Simulation summary

Q: What does HSE06 ΔSCF on r2SCAN+rVV10 geometries give for a C atom (in a molecule with no bond to the surface; bonded to 3 H and N; one of 8 alike) of intact adsorbed Ti(NMe2)4 on β-Si₃N₄(0001) (6.0 NH₂/nm², 6.0 NH/nm²) (θ = 0.67 nm⁻²) (remark: not checked against measurements)?
A: The C 1s core-level shift vs. C bonded to 3 H and N in gas-phase Ti(NMe2)4, averaged over 8 such atoms is -0.91 eV.

Task: estimate the PBEsol ΔSCF on r2SCAN+rVV10 geometries result for a C atom (in a molecule with no bond to the surface; bonded to 3 C and Ir) of intact adsorbed (1,3-cyclohexadiene)(methylcyclopentadienyl)iridium on (101) surface of α-cristobalite SiO₂ with a single-silanol density of 4.9 nm⁻² (θ = 0.61 nm⁻²) (remark: not checked against measurements).
Answer: core-level C 1s binding-energy shift (relative to C bonded to 3 C and Ir in gaseous Ir(MeCp)(chd)) -0.09 eV

Q: What does HSE06 ΔSCF on r2SCAN+rVV10 geometries give for a C atom (in C6H14O2Ti; bonded to H, O and 2 C; C-O 1.45 Å, C-C 1.52 Å) of the adsorbed product of the step O-H* + O-Ti(OiPr)3* → (O)2Ti(OiPr)2* + iPrOH (earlier: Ti(OiPr)4 binds at O-H and loses OiPr as iPrOH) on hydroxylated m-HfO₂(-111) with terminal and bridging OH coverages of 2.3 and 2.3 nm⁻² (θ = 0.76 nm⁻²) (remark: not checked against measurements; the product may have lower forms)?
A: The core-level C 1s binding-energy shift (relative to C bonded to H, O and 2 C in gaseous Ti(OiPr)4) is -0.91 eV.